DFT results

iridium palladium boride (IrPd$_{3}$B$_{2}$) in C2/m was studied in r²SCAN, where its unscreened Drude plasma frequency ħω_p equals 4.07 eV, its lowest principal unscreened plasma frequency equals 3.56 eV, its localized surface plasmon resonance quality factor −ε$_{1}$/ε$_{2}$ at 633 nm equals 0.05, its absorptance averaged over the solar spectrum in the opaque limit equals 42 %, its daylight transmittance of a 10 nm film equals 26 % and its spectral width of the hyperbolic regime equals 0.00 eV.
SnTe5 in C2/m was studied in r2SCAN+rVV10, where its unscreened Drude plasma frequency ħω_p equals 1.70 eV, its lowest principal unscreened plasma frequency equals 1.57 eV, its lowest bulk plasmon energy equals 16.51 eV, its absorptance averaged over the solar spectrum in the opaque limit equals 46 %, its daylight transmittance of a 10 nm film equals 15 % and its spectral width of the hyperbolic regime equals 0.00 eV.